Calculations on Cl3 Na1 Zn1 [Cmc21] with HSE06+D3(BJ) yield a formation energy of -1.64 eV/atom.
Calculations on Mg1 O8 S2 Sr1 [R-3] (+3% biaxial strain parallel to (0001), zero out-of-plane strain) with MACE-MPA-0 (machine-learned potential) (remark: without LO-TO splitting) yield a highest zone-center phonon frequency of 1096 cm-1.